First-principles data

trigonal V2TiC3 (space group P-3m1) was studied in revPBE (remark: doubtful: it includes the strain energy of another functional's geometry), where its E_f equals -0.63 eV/atom. Within SevenNet-0 (machine-learned potential), hexagonal TaMnZnAl9 (space group P-6m2) is found to have an E_f of -0.11 eV/atom. rhombohedral CuGaO2 (space group R3m) was studied in rev-vdW-DF2, where its E_f equals -1.20 eV/atom. NbCrFe (space group Cm) was studied in DFT (PBE), where its E_f equals -0.07 eV/atom.